Calculated properties

Q: What does PBEsol give for a neutral Pt-on-V antisite (site 2 of 2) in V2Ir3Pt3 [P-6m2] (24-atom cell, from the pure elements)?
A: The defect formation enthalpy ΔH$_{f}$ is 2.52 eV.